DFT results

Task: estimate the r²SCAN result for In3GaBP2As3 (space group C2).
Answer: ΔHf -0.21 eV/atom

Task: estimate the r²SCAN+rVV10 result for the (100) surface of Co5NiAl6 (space group P2/m) (12.0 Å film).
Answer: calculated band gap 0.00 eV

Q: What does PBEsol+DMFT give for cubic ZrRh2Cu (space group Fm-3m)?
A: The largest screened d-shell local moment in the paramagnetic phase is 0.070 μB and the max. instantaneous d moment is 1.178 μB.

Task: estimate the r²SCAN+SOC result for a neutral rhodium-site vacancy (VRh) in cubic Rh3Pt (space group Pm-3m) (32-atom simulation cell).
Answer: density of states N(E) averaged over approximately EF ± 0.4 eV 1.405 states/eV per atom

Q: What does PET-OMat-S (machine-learned potential) give for In2BiTe (space group Cmcm)?
A: The lowest zone-center optical phonon frequency (negative if imaginary) is 18.00 cm-1.

Q: What does GGA-PBEsol give for a (001)-oriented surface of orthorhombic NbWB (space group Cmcm) (6.3 Å thick)?
A: The density of states N(E) averaged over approximately EF ± 0.2 eV is 0.543 states/eV per atom.

Q: What does EAM (force field) give for rhombohedral AgAl6 (space group R-3m)?
A: The cell volume per atom is 16.6 Å3/atom.

Task: estimate the r²SCAN result for a (010)-oriented surface of monoclinic CdHg2Te3 (space group Cc) (13.8 Å thick).
Answer: E_vac − E_VBM 5.16 eV

Q: What does r²SCAN give for monoclinic MnFeTi3O8 (space group Cm) (remark: not the ground state)?
A: The ρ is 4.409 g/cm³, the mean nearest-neighbor separation is 1.956 Å, the a-axis length is 10.47 Å, the lattice constant b is 5.959 Å, the c-axis lattice parameter is 4.974 Å and the lattice parameter β (conventional cell) is 111.8 °.

Task: estimate the HSE result for a (100)-oriented surface of monoclinic AgPb2ClBr4 (space group C2/m) (11.9 Å thick).
Answer: calculated band gap 3.04 eV

Q: What does HSE12s give for a (100)-oriented surface of tetragonal TaW4Mo4 (space group I4/mmm) (14.2 Å thick)?
A: The workfunction is 4.09 eV.

Task: estimate the r²SCAN result for AgCu8Se6 (space group R-3).
Answer: density of states N(E) averaged over approximately EF ± 0.4 eV 0.547 states/eV per atom

Task: estimate the HSE result for Bi substituting for Te (next to 2 Ba and 2 La) in BaLa2Te4 (space group Cmcm) (1 in 16).
Answer: energy of substitution 2.55 eV

Q: What does SOGGA give for monoclinic ordered Hf0.5Ti0.5V5 (space group C2/m) (remark: doubtful: the cell and its end members may not have kept one structure)?
A: The ΔH_mix relative to TiV5 (Cmmm) and HfV5 (Cmmm) is 3.858 meV per atom.

Q: What does HSE give for YLuInSc3Pd6 (space group Imm2)?
A: The calculated band gap is 0.00 eV.

Task: estimate the HSE result for a (10-10)-oriented surface of trigonal Mg2MnPd3 (space group P-3m1) (7.6 Å thick) (remark: not the ground state).
Answer: magnetization M 0.78 μB per atom